{"formula": "GaAlN2", "sg": "P3m1", "xc": "DFT-PBEsol", "computed bandgap energy [eV]": 2.73}
{"formula": "Mg2Cd4S3Se3", "sg": "No. 156", "xc": "HSE06@PBE", "computed bandgap energy [eV]": 1.86}